According to HSE12, a (100)-oriented surface of tetragonal Cs2NbSeCl5 [#107] (7.3 Å thin film) has a theoretical smallest direct gap of 3.343 eV.